Calculated properties

r2SCAN+rVV10 run on polar orthorhombic (Pca21) Hf0.5Zr0.5O2 with Ba on 3.12% of the cation sites and compensating vacancies on 1.56% of the O sites, (111) film at -2% biaxial strain, one quasi-random Zr16Hf15BaO63 cell finished: O effective coordination number = 3.3, mean bond length around O = 2.123 angstrom
r2SCAN+rVV10 run on polar Pca2₁ phase of Hf₀.₅Zr₀.₅O₂ with 6.25 cat.% Ti, 0 GPa, Hf₁₅Zr₁₅Ti₂O₆₄ quasirandom supercell, single configuration finished: O effective coordination number = 3.4, mean bond length around O = 2.126 angstrom
r2SCAN+rVV10 run on layered hexagonal (held flat) AlN with Mg on 4.17% of the cation sites and O on 4.17% of the anion sites, stress-free, one quasi-random Al46Mg2N46O2 cell finished: O effective coordination number = 4.2, mean bond length around O = 1.963 angstrom
r2SCAN+rVV10 run on (Gd,Ga):ZrO₂, tetragonal P42/nmc, 3.12% Gd plus 3.12% Ga cation-site substitution with compensating vacancies on 1.56% of O sites, 0 GPa, Zr₃₀GdGaO₆₃ quasirandom supercell, single configuration finished: O effective coordination number = 3.3, mean bond length around O = 2.146 angstrom
r2SCAN+rVV10 run on t-Hf₀.₅Zr₀.₅O₂:Sc (P42/nmc) with 12.5% Sc on the cation sublattice and 3.12% charge-compensating V_O on the O sublattice, in-plane lattice fixed to the polar phase's (111) plane at -2% biaxial strain, most stable orientation of this phase, one Hf₁₄Zr₁₄Sc₄O₆₂ special quasirandom structure finished: O effective coordination number = 3.5, mean bond length around O = 2.145 angstrom
r2SCAN+rVV10 run on antipolar orthorhombic Pbca HfO₂ with cation fractions of 12.5% aluminum and 12.5% tantalum, 0 GPa, Hf₂₄Al₄Ta₄O₆₄ quasirandom supercell, single configuration finished: O effective coordination number = 3.3, mean bond length around O = 2.091 angstrom
r2SCAN+rVV10 run on t-Hf₀.₅Zr₀.₅O₂:Y (P42/nmc) with 6.25% Y on the cation sublattice and 1.56% charge-compensating V_O on the O sublattice, in-plane lattice fixed to the polar phase's (111) plane at -1% biaxial strain, most stable orientation of this phase, one Hf₁₅Zr₁₅Y₂O₆₃ special quasirandom structure (remark: the tetragonal cell is distorted, and is tetragonal only on average) finished: O effective coordination number = 3.4, mean bond length around O = 2.150 angstrom
r2SCAN+rVV10 run on antipolar orthorhombic (Pbca) Hf0.5Zr0.5O2 with Ti on 6.25% of the cation sites, clamped to the polar phase's (001) plane at +2% biaxial strain, in its own lowest orientation, one quasi-random Hf15Zr15Ti2O64 cell finished: O effective coordination number = 3.4, mean bond length around O = 2.142 angstrom
r2SCAN+rVV10 run on Sc-doped monoclinic Hf₀.₅Zr₀.₅O₂ (P21/c) with Sc on 6.25% of cation sites and charge-compensating vacancies on 1.56% of O sites, in-plane lattice fixed to the polar phase's (111) plane at +1% biaxial strain, most stable orientation of this phase, one Hf₁₅Zr₁₅Sc₂O₆₃ special quasirandom structure finished: O effective coordination number = 3.4, mean bond length around O = 2.120 angstrom
r2SCAN+rVV10 run on antipolar orthorhombic Pbca ZrO₂ with cation fractions of 12.5% scandium and 12.5% tantalum, 0 GPa, Zr₂₄Sc₄Ta₄O₆₄ quasirandom supercell, single configuration finished: O effective coordination number = 3.4, mean bond length around O = 2.129 angstrom
r2SCAN+rVV10 run on Pca2_1 HfO₂:(Y,Ce) with 12.5% Y and 6.25% Ce on the cation sublattice and 3.12% charge-compensating V_O on the O sublattice, 0 GPa, Hf₂₆Y₄Ce₂O₆₂ quasirandom supercell, single configuration (remark: the polar phase is strongly distorted) finished: O effective coordination number = 3.4, mean bond length around O = 2.152 angstrom
r2SCAN+rVV10 run on Al-doped monoclinic Hf₀.₅Zr₀.₅O₂ (P21/c) with Al on 12.5% of cation sites and charge-compensating vacancies on 3.12% of O sites, in-plane lattice fixed to the polar phase's (001) plane at 0% biaxial strain, most stable orientation of this phase, one Hf₁₄Zr₁₄Al₄O₆₂ special quasirandom structure finished: O effective coordination number = 3.2, mean bond length around O = 2.089 angstrom
r2SCAN+rVV10 run on m-phase ZrO₂ (P21/c) containing aluminum at 12.5% and tantalum at 12.5% of all cations, 0 GPa, Zr₂₄Al₄Ta₄O₆₄ quasirandom supercell, single configuration finished: O effective coordination number = 3.2, mean bond length around O = 2.090 angstrom
r2SCAN+rVV10 run on HfO₂ in the monoclinic P21/c phase with cation-site fractions of 12.5% Gd and 6.25% Ge and a compensating O-site vacancy fraction of 3.12%, 0 GPa, Hf₂₆Gd₄Ge₂O₆₂ quasirandom supercell, single configuration (remark: a more distorted form of the stress-free monoclinic phase is lower) finished: O effective coordination number = 3.2, mean bond length around O = 2.106 angstrom
r2SCAN+rVV10 run on polar orthorhombic (Pca2_1) Hf₀.₅Zr₀.₅O₂, Ge on 3.12% of cation sites, uncompensated O vacancies on 1.56% of O sites, 0 GPa, Zr₁₆Hf₁₅GeO₆₃ quasirandom supercell, single configuration finished: O effective coordination number = 3.4, mean bond length around O = 2.133 angstrom
r2SCAN+rVV10 run on (La,Si):ZrO₂, tetragonal P42/nmc, 6.25% La plus 3.12% Si cation-site substitution with compensating vacancies on 1.56% of O sites, 0 GPa, Zr₂₉La₂SiO₆₃ quasirandom supercell, single configuration finished: O effective coordination number = 3.2, mean bond length around O = 2.129 angstrom
r2SCAN+rVV10 run on tetragonal (P42/nmc) ZrO2 with Y on 12.5% of the cation sites and Ta on 12.5% of the cation sites, stress-free, one quasi-random Zr24Y4Ta4O64 cell finished: O effective coordination number = 3.2, mean bond length around O = 2.138 angstrom
r2SCAN+rVV10 run on antipolar orthorhombic (Pbca) Hf₀.₅Zr₀.₅O₂ doped with 6.25 cat.% Si, in-plane lattice fixed to the polar phase's (111) plane at +1% biaxial strain, most stable orientation of this phase, one Hf₁₅Zr₁₅Si₂O₆₄ special quasirandom structure finished: O effective coordination number = 3.1, mean bond length around O = 2.093 angstrom
r2SCAN+rVV10 run on vacancy-compensated antipolar Pbca-ZrO₂ (6.25 cation% Ga, 6.25 cation% Sc, 3.12% of O sites vacant), 0 GPa, Zr₂₈Ga₂Sc₂O₆₂ quasirandom supercell, single configuration finished: O effective coordination number = 3.4, mean bond length around O = 2.130 angstrom
r2SCAN+rVV10 run on vacancy-compensated antipolar Pbca-ZrO₂ (3.12 cation% La, 3.12 cation% Ga, 1.56% of O sites vacant), 0 GPa, Zr₃₀LaGaO₆₃ quasirandom supercell, single configuration finished: O effective coordination number = 3.4, mean bond length around O = 2.142 angstrom
r2SCAN+rVV10 run on Ca-doped polar orthorhombic (Pca2_1) Hf₀.₅Zr₀.₅O₂ with Ca on 3.12% of cation sites, compensating vacancies on 1.56% and uncompensated vacancies on 3.12% of the O sites, 0 GPa, Zr₁₆Hf₁₅CaO₆₁ quasirandom supercell, single configuration finished: O effective coordination number = 3.4, mean bond length around O = 2.137 angstrom
r2SCAN+rVV10 run on polar Pca2₁ phase of Hf₀.₅Zr₀.₅O₂ with 6.25 cat.% Ce, in-plane lattice fixed to the polar phase's (111) plane at 0% biaxial strain, most stable orientation of this phase, one Hf₁₅Zr₁₅Ce₂O₆₄ special quasirandom structure finished: O effective coordination number = 3.4, mean bond length around O = 2.146 angstrom
r2SCAN+rVV10 run on t-Hf₀.₅Zr₀.₅O₂:Ga (P42/nmc) with 6.25% Ga on the cation sublattice and 1.56% charge-compensating V_O on the O sublattice, in-plane lattice fixed to the polar phase's (001) plane at 0% biaxial strain, most stable orientation of this phase, one Hf₁₅Zr₁₅Ga₂O₆₃ special quasirandom structure (remark: the tetragonal cell is distorted, and is tetragonal only on average) finished: O effective coordination number = 3.1, mean bond length around O = 2.112 angstrom
r2SCAN+rVV10 run on Pca2₁ HfO₂ with Lu on 6.25% and Nb on 6.25% of the cation sites, 0 GPa, Hf₂₈Lu₂Nb₂O₆₄ quasirandom supercell, single configuration finished: O effective coordination number = 3.4, mean bond length around O = 2.127 angstrom